Simulation summary

| compound | symmetry | system | method | remark | mean density of states in a window of roughly ±0.2 eV centred on EF [states/eV per atom] |
|---|---|---|---|---|---|
| Ti2VGe2 (titanium vanadium germanide) | P4/mbm, no. 127 | (101) face, 10.8 Å film | vdW-DF2 | - | 0.787 |
| Y2Pt6Si (yttrium platinum silicide) | R-3m, no. 166 | (0001) face, 11.5 Å film | r2SCAN+SOC | - | 0.391 |
| Y2Pd2In | P4/mbm | (100) surface, 11.5 Å film | MS-B86bl | doubtful | 0.591 |
| TiIr2 | Cmmm | (010) surface, 11.8 Å film | GGA-PBEsol | - | 0.772 |